Pca2₁ HfO2 with 6.25% Ti on the cation sites, (111) film, εxx = εyy = -2%, single SQS cell (Hf30Ti2O64) by LDA (remark: not checked against measurements) → mean strain-clamped static permittivity, electronic plus ionic 21.4, clamped out-of-plane dielectric constant of the film (static) 23.0, average high-frequency dielectric constant ε∞ 5.34, long-axis (a) static dielectric constant, strain-clamped 19.3, static dielectric constant along b at fixed strain 23.6, low-frequency dielectric constant along [001], the polar axis, at constant strain 21.3
O-deficient, Tb-doped monoclinic HfO2 (P21/c), 12.5% of cation sites holding Tb and 3.12% of O sites empty for charge neutrality, no applied stress, one SQS realization with cell contents Hf28Tb4O62 by HSE06 → mean strain-clamped static permittivity, electronic plus ionic 17.0, minimum principal value of the static relative permittivity tensor at fixed strain 14.9, intermediate principal value of the clamped static dielectric tensor 17.3, highest principal component of the static clamped-strain permittivity 18.8
orthorhombic Pca2_1 Hf0.5Zr0.5O2 with Al and Gd on 6.25% and 6.25% of the cation sites and compensating V_O on 3.12% of the O sites, no applied stress, one SQS realization with cell contents Hf14Zr14Al2Gd2O62 by r2SCAN+rVV10 (remark: linear only in small fields) → mean strain-clamped static permittivity, electronic plus ionic 29.3, long-axis (a) static dielectric constant, strain-clamped 20.6, static dielectric constant along b at fixed strain 27.2, low-frequency dielectric constant along [001], the polar axis, at constant strain 40.3
P42/nmc tetragonal Hf0.5Zr0.5O2, Lu on 18.8% of cation sites, compensating O vacancies on 4.69% of O sites, no applied stress, one SQS realization with cell contents Hf13Zr13Lu6O61 by HSE06 (remark: the same calculation in r2SCAN+rVV10 missed its lab check; the tetragonal cell is distorted, and is tetragonal only on average; nearer to cubic than to tetragonal) → mean strain-clamped static permittivity, electronic plus ionic 28.7, minimum principal value of the static relative permittivity tensor at fixed strain 24.4, intermediate principal value of the clamped static dielectric tensor 28.9, highest principal component of the static clamped-strain permittivity 32.7
rutile TiO2 codoped with 1 Al_Ti and 1 P_Ti per 8 f.u., minimum-energy configuration among those tried, relaxed to σ = 0, SG P1, ideal rutile axes a ≤ b, one domain, 0 K, constant strain by r2SCAN+rVV10 with PBEsol's Born charges and ε∞ (remark: this method missed its lab check; the cell is polar, so this may be a frozen ferroelectric's response; undoped rutile TiO2 comes out much too soft) → Tr(ε_static)/3 40.4, a-axis static dielectric constant 32.8, static permittivity εb 40.3, static εr along c 48.0
rutile TiO2, (111) film at +0.5% biaxial strain, space group C2/c, the ideal rutile cell's axes a ≤ b, single domain at 0 K and fixed strain by r2SCAN+rVV10 with PBEsol's Born charges and ε∞ (remark: this method missed its lab check; its symmetry isn't settled; undoped rutile TiO2 comes out much too soft) → Tr(ε_static)/3 363, static out-of-plane permittivity 353, a-axis static dielectric constant 284, static permittivity εb 284, static εr along c 520
tetragonal P42/nmc phase of ZrO2 with Al (6.25% of cation sites) and Sc (6.25% of cation sites), charge-balanced by vacancies on 3.12% of the O sublattice, no applied stress, one SQS realization with cell contents Zr28Al2Sc2O62 by r2SCAN+rVV10 (remark: this method missed its lab check; the tetragonal cell is distorted, and is tetragonal only on average) → mean strain-clamped static permittivity, electronic plus ionic 31.1, minimum principal value of the static relative permittivity tensor at fixed strain 23.8, intermediate principal value of the clamped static dielectric tensor 32.5, highest principal component of the static clamped-strain permittivity 36.9
polar orthorhombic (Pca21) ZrO2 with Sr on 3.12% of the cation sites and Mo on 3.12% of the cation sites, stress-free, one quasi-random Zr30SrMoO64 cell by r2SCAN+rVV10 → mean strain-clamped static permittivity, electronic plus ionic 27.2, long-axis (a) static dielectric constant, strain-clamped 22.6, static dielectric constant along b at fixed strain 28.8, low-frequency dielectric constant along [001], the polar axis, at constant strain 30.1
polar orthorhombic (Pca21) ZrO2 with La on 6.25% of the cation sites, Si on 3.12% of the cation sites and compensating vacancies on 1.56% of the O sites, stress-free, one quasi-random Zr29La2SiO63 cell by PBEsol (remark: the cell is held, and may deform if free) → mean strain-clamped static permittivity, electronic plus ionic 32.5, long-axis (a) static dielectric constant, strain-clamped 28.6, static dielectric constant along b at fixed strain 32.2, low-frequency dielectric constant along [001], the polar axis, at constant strain 36.6
polar Pca2₁ orthorhombic HfO2, +1% biaxial strain in the (001) plane of the film by r2SCAN (remark: not checked against measurements) → mean strain-clamped static permittivity, electronic plus ionic 22.8, clamped out-of-plane dielectric constant of the film (static) 22.9, average high-frequency dielectric constant ε∞ 4.70, long-axis (a) static dielectric constant, strain-clamped 19.8, static dielectric constant along b at fixed strain 25.5, low-frequency dielectric constant along [001], the polar axis, at constant strain 22.9
Pca2₁ ZrO2 with 6.25% Ti on the cation sites, (111) film, εxx = εyy = +1%, single SQS cell (Zr30Ti2O64) by r2SCAN (remark: not checked against measurements) → mean strain-clamped static permittivity, electronic plus ionic 29.2, clamped out-of-plane dielectric constant of the film (static) 29.1, average high-frequency dielectric constant ε∞ 5.11, long-axis (a) static dielectric constant, strain-clamped 23.1, static dielectric constant along b at fixed strain 31.6, low-frequency dielectric constant along [001], the polar axis, at constant strain 32.9
anion-doped polar o-HfO2 with 6.25% of the anion sites occupied by N and 3.12% of the O sites vacant as charge compensation, unstrained Hf32O58N4 supercell by r2SCAN+rVV10 → mean strain-clamped static permittivity, electronic plus ionic 24.1, long-axis (a) static dielectric constant, strain-clamped 19.9, static dielectric constant along b at fixed strain 24.7, low-frequency dielectric constant along [001], the polar axis, at constant strain 27.8
tetragonal (P42/nmc) ZrO2 with La on 12.5% of the cation sites and compensating vacancies on 3.12% of the O sites, stress-free, one quasi-random Zr28La4O62 cell by LDA (remark: the same calculation in r2SCAN+rVV10 missed its lab check) → mean strain-clamped static permittivity, electronic plus ionic 33.6, minimum principal value of the static relative permittivity tensor at fixed strain 26.1, intermediate principal value of the clamped static dielectric tensor 32.4, highest principal component of the static clamped-strain permittivity 42.2
monoclinic (P21/c) Hf0.5Zr0.5O2 with Ca on 6.25% of the cation sites and compensating vacancies on 3.12% of the O sites, clamped to the polar phase's (001) plane at -2% biaxial strain, in its own lowest orientation, one quasi-random Hf15Zr15Ca2O62 cell by r2SCAN (remark: not checked against measurements) → mean strain-clamped static permittivity, electronic plus ionic 17.6, static permittivity normal to the film at fixed strain, with its long axis along the film's normal and its twofold axis in the film's plane 15.4, average high-frequency dielectric constant ε∞ 4.61, minimum principal value of the static relative permittivity tensor at fixed strain 15.0, intermediate principal value of the clamped static dielectric tensor 18.5, highest principal component of the static clamped-strain permittivity 19.1
polar o-ZrO2 co-doped on the cation sublattice with Y (3.12%) and Nb (3.12%), no applied stress, one SQS realization with cell contents Zr30YNbO64 by r2SCAN+rVV10 → mean strain-clamped static permittivity, electronic plus ionic 25.5, long-axis (a) static dielectric constant, strain-clamped 21.8, static dielectric constant along b at fixed strain 27.4, low-frequency dielectric constant along [001], the polar axis, at constant strain 27.3
ZrO2 in the monoclinic P21/c phase, epitaxially strained to the (101) plane of the polar phase at +1% biaxial strain, in its own lowest-energy orientation by LDA (remark: not checked against measurements) → mean strain-clamped static permittivity, electronic plus ionic 22.6, static permittivity normal to the film (at fixed strain, with its long axis in the film's plane and its twofold axis at about 45° to the film's normal) 22.9, average high-frequency dielectric constant ε∞ 5.49, minimum principal value of the static relative permittivity tensor at fixed strain 19.4, intermediate principal value of the clamped static dielectric tensor 22.8, highest principal component of the static clamped-strain permittivity 25.5
polar Pca2₁ phase of ZrO2 with 3.12 cat.% La and Cl on 1.56% of anion sites, no applied stress, one SQS realization with cell contents Zr31LaO63Cl by r2SCAN → mean strain-clamped static permittivity, electronic plus ionic 26.6, long-axis (a) static dielectric constant, strain-clamped 22.5, static dielectric constant along b at fixed strain 29.0, low-frequency dielectric constant along [001], the polar axis, at constant strain 28.3
rutile TiO2 supercell (8 formula units) with 1 Y and 1 V substituting for Ti atoms, single-domain Cm phase, lowest-energy configuration sampled, clamped at its stress-free lattice, 0 K, parent rutile axes ordered a ≤ b by PBEsol (remark: the same calculation in r2SCAN+rVV10 missed its lab check; functionals give different forms of the rutile cell; the cell is polar, so this may be a frozen ferroelectric's response; undoped rutile TiO2 comes out much too soft) → Tr(ε_static)/3 64.0, a-axis static dielectric constant 55.4, static permittivity εb 55.4, static εr along c 81.0
Ge-doped monoclinic ZrO2 (P21/c) with 18.8% of cation sites substituted, no applied stress, one SQS realization with cell contents Zr26Ge6O64 by HSE06 (remark: the monoclinic phase is strongly distorted) → mean strain-clamped static permittivity, electronic plus ionic 18.9, minimum principal value of the static relative permittivity tensor at fixed strain 15.5, intermediate principal value of the clamped static dielectric tensor 18.5, highest principal component of the static clamped-strain permittivity 22.7
TiO2 in the rutile structure with Er on 1 of the Ti sites and F on 1 of the O sites in 8 formula units, single-domain Cm phase, lowest-energy configuration sampled, clamped at its stress-free lattice, 0 K, parent rutile axes ordered a ≤ b by PBEsol (remark: the same calculation in r2SCAN+rVV10 missed its lab check; undoped rutile TiO2 comes out much too soft) → Tr(ε_static)/3 74.9, a-axis static dielectric constant 75.1, static permittivity εb 75.1, static εr along c 74.6
perovskite SrTiO3:Ca (4 Ca_Sr per 8 f.u.), one quasi-random cell, (001) film at 0% biaxial strain, space group Pm, pseudocubic axes a ≤ b, single domain at 0 K and fixed strain by LDA (remark: the same calculation in r2SCAN+rVV10 missed its lab check; the perovskite cell's tilts and polarity may come from its cation order; for one orientation of the dopants; the cell is polar, so this may be a frozen ferroelectric's response; omits the quantum motion that keeps real SrTiO3 non-polar) → Tr(ε_static)/3 189, static out-of-plane permittivity 129, a-axis static dielectric constant 52.7, static permittivity εb 386, static εr along c 129
P42/nmc tetragonal Hf0.5Zr0.5O2, Eu on 6.25% of cation sites, compensating O vacancies on 1.56% of O sites, no applied stress, one SQS realization with cell contents Hf15Zr15Eu2O63 by r2SCAN+rVV10 (remark: this method missed its lab check) → mean strain-clamped static permittivity, electronic plus ionic 41.9, minimum principal value of the static relative permittivity tensor at fixed strain 21.3, intermediate principal value of the clamped static dielectric tensor 43.9, highest principal component of the static clamped-strain permittivity 60.4
perovskite SrTiO3:Sn (3 Sn_Ti per 8 f.u.), one SQS supercell relaxed to zero stress, P1 symmetry, apc ≤ bpc ≤ cpc, monodomain, fixed-strain response at T = 0 K by LDA (remark: the same calculation in r2SCAN+rVV10 missed its lab check; a very soft mode makes the permittivity uncertain along one axis; functionals disagree over twofold along one direction; functionals disagree on how polar it is; the cell is polar, so this may be a frozen ferroelectric's response; omits the quantum motion that keeps real SrTiO3 non-polar) → Tr(ε_static)/3 180, a-axis static dielectric constant 208, static permittivity εb 245, static εr along c 88.1
tetragonal (P42/nmc) Hf0.5Zr0.5O2 with Nd on 12.5% of the cation sites and compensating vacancies on 3.12% of the O sites, stress-free, one quasi-random Hf14Zr14Nd4O62 cell by r2SCAN+rVV10 (remark: this method missed its lab check; the tetragonal cell is distorted, and is tetragonal only on average) → mean strain-clamped static permittivity, electronic plus ionic 36.1, minimum principal value of the static relative permittivity tensor at fixed strain 25.4, intermediate principal value of the clamped static dielectric tensor 37.5, highest principal component of the static clamped-strain permittivity 45.6